Simulation summary

Within r2SCAN+D3(BJ), YSc4AlN6 in C2/m is found to have an average volume per atom of 11.4 Å³ per atom.
Rh14SiGe in Fmm2 was studied in r2SCAN+rVV10, where its theoretical bandgap equals 0.00 eV.